formula  symmetry  functional  result
CaSr2AsCl3  P4/mmm  r2SCAN+rVV10  mean Bader basin volume (Sr) 19.0 Å³; mean Bader basin volume (Ca) 15.1 Å³; mean Bader basin volume (As) 44.2 Å³; mean Bader basin volume (Cl) 36.7 Å³
Pt5TiAs  P4/mmm  DFT-r2SCAN  mean Bader basin volume (Ti) 8.8 Å³; mean Bader basin volume (Pt) 17.8 Å³; mean Bader basin volume (As) 13.7 Å³
Hf3Ni3Bi4  I-43d  DFT-r2SCAN  mean Bader basin volume (Hf) 15.8 Å³; mean Bader basin volume (Ni) 15.7 Å³; mean Bader basin volume (Bi) 26.1 Å³
BiIn2Mg9  P4/mmm  DFT-r2SCAN  mean Bader basin volume (Mg) 11.6 Å³; mean Bader basin volume (In) 57.7 Å³; mean Bader basin volume (Bi) 53.9 Å³
RhMgSi2  Cmcm  DFT-r2SCAN  mean Bader basin volume (Mg) 5.7 Å³; mean Bader basin volume (Rh) 21.7 Å³; mean Bader basin volume (Si) 16.5 Å³
In3Cu2PdMg3  P-62m  DFT-r2SCAN  mean Bader basin volume (Mg) 6.2 Å³; mean Bader basin volume (Pd) 28.8 Å³; mean Bader basin volume (Cu) 19.8 Å³; mean Bader basin volume (In) 25.5 Å³
RbAu4Ga4  I4/m  DFT-r2SCAN  mean Bader basin volume (Rb) 27.0 Å³; mean Bader basin volume (Au) 27.0 Å³; mean Bader basin volume (Ga) 14.8 Å³
HfZrO4  P21/c  DFT-r2SCAN  mean Bader basin volume (Hf) 10.0 Å³; mean Bader basin volume (Zr) 10.1 Å³; mean Bader basin volume (O) 14.0 Å³
Ti3MoIr2  P4/mmm  DFT-r2SCAN  mean Bader basin volume (Ti) 9.3 Å³; mean Bader basin volume (Mo) 19.4 Å³; mean Bader basin volume (Ir) 21.6 Å³
GaSc4C2S  P-6m2  DFT-r2SCAN  mean Bader basin volume (Sc) 10.4 Å³; mean Bader basin volume (Ga) 31.2 Å³; mean Bader basin volume (C) 18.0 Å³; mean Bader basin volume (S) 22.8 Å³
SnCd3Br8  R-3m  r2SCAN+rVV10  mean Bader basin volume (Cd) 17.2 Å³; mean Bader basin volume (Sn) 22.6 Å³; mean Bader basin volume (Br) 35.6 Å³
wurtzite HgTe  P63mc  r2SCAN+rVV10  mean Bader basin volume (Hg) 29.9 Å³; mean Bader basin volume (Te) 39.5 Å³